DFT results

orthorhombic La₅MgZn₆ (Immm, orthorhombic) | r²SCAN | plasma frequency: 2.64 eV | rms Fermi velocity: 3.05 ×10⁵ m/s | resistivity times mean free path: 24.7 ×10⁻¹⁶ Ω m² | lowest plasma frequency: 2.39 eV | highest plasma frequency: 2.79 eV | resistivity times mean free path along best axis: 21.4 ×10⁻¹⁶ Ω m²
La8Sb5Se (I-4) | r²SCAN+rVV10 | plasma frequency: 1.83 eV | rms Fermi velocity: 1.87 ×10⁵ m/s | resistivity times mean free path: 29.0 ×10⁻¹⁶ Ω m² | lowest plasma frequency: 1.73 eV | highest plasma frequency: 1.88 eV | resistivity times mean free path along best axis: 27.7 ×10⁻¹⁶ Ω m²
hexagonal ErV₆Sn₆ (P6/mmm, hexagonal) | r²SCAN | plasma frequency: 1.92 eV | rms Fermi velocity: 3.10 ×10⁵ m/s | resistivity times mean free path: 44.6 ×10⁻¹⁶ Ω m² | lowest plasma frequency: 1.70 eV | highest plasma frequency: 2.02 eV | resistivity times mean free path along best axis: 41.4 ×10⁻¹⁶ Ω m²
ScHfNiRu (F-43m) | r²SCAN | plasma frequency: 5.16 eV | rms Fermi velocity: 4.99 ×10⁵ m/s | resistivity times mean free path: 9.62 ×10⁻¹⁶ Ω m² | spin polarisation of current: 9 %
monoclinic MoFeNi (C2/m, monoclinic) | r²SCAN | plasma frequency: 4.21 eV | rms Fermi velocity: 3.46 ×10⁵ m/s | resistivity times mean free path: 10.8 ×10⁻¹⁶ Ω m² | lowest plasma frequency: 3.77 eV | highest plasma frequency: 4.89 eV | resistivity times mean free path along best axis: 8.76 ×10⁻¹⁶ Ω m²
monoclinic SrLa₈Co₂ (C2/m, monoclinic) | r²SCAN | plasma frequency: 1.95 eV | rms Fermi velocity: 2.31 ×10⁵ m/s | resistivity times mean free path: 32.2 ×10⁻¹⁶ Ω m² | lowest plasma frequency: 1.75 eV | highest plasma frequency: 2.24 eV | resistivity times mean free path along best axis: 26.1 ×10⁻¹⁶ Ω m²
orthorhombic LaPtGe (Imm2, orthorhombic) | r²SCAN | plasma frequency: 2.84 eV | rms Fermi velocity: 4.29 ×10⁵ m/s | resistivity times mean free path: 30.3 ×10⁻¹⁶ Ω m² | lowest plasma frequency: 2.36 eV | highest plasma frequency: 3.11 eV | resistivity times mean free path along best axis: 26.6 ×10⁻¹⁶ Ω m²
rhombohedral La₈As₃TeSe₄ (R3̄m, rhombohedral) | r²SCAN+rVV10 | plasma frequency: 3.44 eV | rms Fermi velocity: 5.55 ×10⁵ m/s | resistivity times mean free path: 24.4 ×10⁻¹⁶ Ω m² | lowest plasma frequency: 3.32 eV | highest plasma frequency: 3.67 eV | resistivity times mean free path along best axis: 21.9 ×10⁻¹⁶ Ω m²